Simulation summary

- Hf4O [R-3], neutral Hf vacancy (14-fold site), 30-atom cell, O-rich: BEEF-vdW (remark: doubtful: it includes the strain energy of another functional's geometry) defect formation energy 1.37 eV
- RbLi2InCl6 [No. 148], H_{i}^{0}, pure-element reservoirs, 30-atom supercell: PBEsol defect formation energy 1.75 eV
- Pd3NiSe6 [No. 146], V_{Se}^{0} (site 1 of 2), pure-element reservoirs, 30-atom supercell: HSE06 (remark: doubtful: it includes the strain energy of another functional's geometry) defect formation energy 0.73 eV
- TiMoSiC3 [No. 156], C_{Si}^{0} (site 1 of 2), pure-element reservoirs, 48-atom supercell: PET-OMat-S (machine-learned potential) defect formation energy 4.42 eV